DFT results

compound  symmetry  system  theory  remark  result
tetragonal PtTi10Sb5  #97  neutral titanium-on-antimony antisite (Ti_{Sb}) (next to 10 Ti), 32-atom supercell, referenced to the pure elements  r2SCAN+D3(BJ)-ATM+SOC  doubtful: it includes the strain energy of another functional's geometry  defect formation energy 2.32 eV
trigonal Hf2YN3 (11-20)  #164  film 8.1 angstroms in thickness  DFT-HSE06  -  calculated band gap E_g 0.00 eV
tetragonal ZnCo4Hf5 (110)  #123  film 6.7 angstroms in thickness  DFT-PBEsol  -  calculated band gap E_g 0.00 eV
CaZrO3  Cmcm  (010) surface, 15.5 Å film  DFT-HSE06  -  surface energy 1.60 J/m2
trigonal ordered W0.5Mo0.5STe  #164  neutral tellurium monovacancy (V_{Te}) (site 2 of 2), 48-atom supercell, referenced to the pure elements  rVV10  -  defect formation energy 1.62 eV
orthorhombic ZnSiN2  -  molybdenum-for-silicon substitution (Mo_{Si}), site fraction 1/8  DFT-HSE06  -  lattice parameter along the a axis 5.319 Å; unit-cell edge length b 6.304 Å; lattice parameter c 5.061 Å; mean dopant–neighbour distance over the 4 closest atoms 1.959 Å; volume change per atom 2.997 %
tetragonal Rh2EuGe2 (100)  #139  film 4.1 angstroms in thickness  DFT-r2SCAN  -  spin polarization around the Fermi energy 44.52 %; max. atomic spin moment m_s 6.862 μ_B
Zr4PtCu  I422  -  PET-MAD-S 1.6 (machine-learned potential)  -  ΔH_f -0.47 eV per atom